We ran r2SCAN+DMFT at 600 K with a fixed double counting on FeRu2RhAl5 [Cmcm] (double counting: fixed, bands: r2scan, kelvin: 600) and found that its magnetic-ion contribution to the states at the poorer edge of the DMFT gap (0 if there is no gap or a wide band sets it) is 0.00 %.

We ran r2SCAN+DMFT at 600 K with a fixed double counting on zinc-blende MnN [F-43m] (double counting: fixed, bands: r2scan, kelvin: 600) and found that its magnetic-ion contribution to the states at the poorer edge of the DMFT gap (0 if there is no gap or a wide band sets it) is 0.00 %.

When Sr2RuNbO6 [P-62c] is calculated with r2SCAN+DMFT at 600 K, the magnetic-ion contribution to the states at the poorer edge of the DMFT gap (0 if there is no gap or a wide band sets it) is 0.00 %.

When lithium cuprate (Li2CuO2) [C2/m] (double counting: following, bands: pbesol, kelvin: 600) is calculated with PBEsol+DMFT at 600 K, the magnetic-ion contribution to the states at the poorer edge of the DMFT gap (0 if there is no gap or a wide band sets it) is 39 %.

We ran r2SCAN+DMFT at 600 K on Mg3VO4 [I4_132] and found that its magnetic-ion contribution to the states at the poorer edge of the DMFT gap (0 if there is no gap or a wide band sets it) is 90 %.

When Nb3Mn3GeSiB [P-6] (double counting: fixed, bands: pbesol, kelvin: 600) is calculated with PBEsol+DMFT at 600 K with a fixed double counting, the magnetic-ion contribution to the states at the poorer edge of the DMFT gap (0 if there is no gap or a wide band sets it) is 0.00 %.

We ran PBEsol+DMFT at 600 K with a fixed double counting on RaTi2Sb2 [I4/mmm] (double counting: fixed, bands: pbesol, kelvin: 600) and found that its magnetic-ion contribution to the states at the poorer edge of the DMFT gap (0 if there is no gap or a wide band sets it) is 0.00 %.

When tungsten pentoxide (W2O5) [C2/c] (double counting: following, kelvin: 600) is calculated with r2SCAN+DMFT at 600 K, the magnetic-ion contribution to the states at the poorer edge of the DMFT gap (0 if there is no gap or a wide band sets it) is 0.00 %.